DFT results

r²SCAN run on CdSnO₃ (P2₁/m), -0.75% uniaxial strain parallel to [010] finished: E_strain = 0.479 meV atom⁻¹, uniaxial normal stress (compression negative) = -1.370 GPa
PBEsol run on AgZnGaAl₂ (I4mm) finished: lowest ω_opt(Γ) (< 0 if imaginary) = 58.40 cm-1
PBEsol run on Nb₄VC₂N₃ (P6̄m2) finished: volume = 10 A^3/atom
HSE06 run on SrTa2O6 (P-31m) finished: computed lowest direct band-gap energy E_dir = 5.979 eV; vs experiment: SrTa2O6 (orthorhombic, Pnma): band gap = 4.4 eV